InN4Sc3 (C2/c, no. 15), +3% equibiaxial strain in (001), other strain components zero
functional: DFT-r2SCAN
mean electron mass: 0.45 m_e

BN4SbSi (R3, no. 146)
functional: rVV10
mean electron mass: 0.61 m_e

Bi2PbS4 (R-3m, no. 166)
functional: r2SCAN+rVV10
mean electron mass: 0.24 m_e

Al7AsSb6 (I-4m2, no. 119)
functional: DFT-PBEsol
mean electron mass: 0.19 m_e